DD-r²SCAN + one-dimensional multiphonon theory with HSE06 coupling predicts that Ca on Si's site in 4H-SiC in P63mc (on the quasi-cubic site of Si, net spin 1 μB at charge -1 and 0 μB at charge -2) (remark: other routes probably dominate; such values missed their lab check badly, and real capture can be far faster) has a direct nonradiative multiphonon electron capture cross section at T = 300 K, initial charge state -1 of 3.1e-23 cm².